Ti/β-Mo2N(001) (single adatom, clean surface) by rev-vdW-DF2 -> distance to the nearest Mo atom (at the easiest hop's saddle) 2.31 Å, height above the clean surface's outermost atom (at the easiest hop's saddle) 1.43 Å, Bader charge (at the easiest hop's saddle) 0.73 e, magnitude of its Hirshfeld spin moment (at the easiest hop's saddle) 0.00 μB
one adsorbed Sb atom on an Mo(211) substrate by r²SCAN+rVV10 (remark: the slab's magnetism may be an artefact) -> distance to the nearest Mo atom (at its lowest site) 2.77 Å, height above the clean surface's outermost atom (at its lowest site) 1.45 Å, Bader charge (at its lowest site) -0.57 e, magnitude of its Hirshfeld spin moment (at its lowest site) 0.00 μB